DFT results

| compound | symmetry | system | theory | remark | result |
|---|---|---|---|---|---|
| (11-20) InGa4AsSb4 surface | R3m | slab thickness = 8.6 Å | r2SCAN meta-GGA | - | ionization energy 4.86 eV |
| Cr6Rh5Pt | Immm | - | v2-sregTM | doubtful | computed band-gap energy 0.00 eV |
| Rh4Bi3PS4 | R3 | - | WC | doubtful: it includes the strain energy of another functional's geometry | formation energy -0.49 eV/atom |
| Mg2Ge2SbAs3 | C2 | - | DFT (PBEsol) | - | orientationally averaged effective hole mass (harmonic average) 0.106 mₑ; ΔH_mix relative to MgGeAs2 (I-42d) and MgGeSb2 (I-42d) 9.353 meV atom⁻¹ |
| (110) Cs2Pt2NiSe4 surface | Fmmm | slab thickness = 5.7 Å | DFT (PBEsol) | - | ionization energy 3.80 eV |
| MoWCrPdN | Pmmm | - | SCAN | - | computed band-gap energy 0.00 eV |
| Ti4NiAl7 | Immm | B_i⁰ defect, 36-atom supercell | DFT (PBEsol) | - | density of electronic states g(E) within roughly 0.4 eV on either side of the Fermi level 0.531 states/eV per atom |
| C16N8H48Br3Cl | P1 | - | r2SCAN meta-GGA | - | ρ 1.516 g cm⁻³; mean nearest-neighbour (NN) spacing 1.138 Å; unit-cell edge length a 5.980 Å; lattice constant b 9.333 Å; c 12.51 Å; average distance between Br and its 3 nearest neighbours 2.390 Å |
| Ag4Al3 | P1 | B_i⁰ defect, 28-site supercell, μ_Al at the Al-rich limit | DFT (PBEsol) | - | E_form 1.07 eV |
| Mg2Zn2S3Te | P3m1 | F_i⁰ defect, 32-atom supercell | r2SCAN meta-GGA | doubtful: the moment doesn't fit the electron count, so bands are partly filled on this k-mesh | total spin moment ms of the cell 0.559 μB; largest single-site spin moment (m_max) 0.123 μB |
| InNbO3 | R-3 | - | HSE06 hybrid DFT | - | computed lowest direct bandgap 1.669 eV |
| Li2AgTlCl6 | R3 | In_Tl defect, sublattice concentration 1/4 | DFT (PBEsol) | - | energy of substitution -1.70 eV |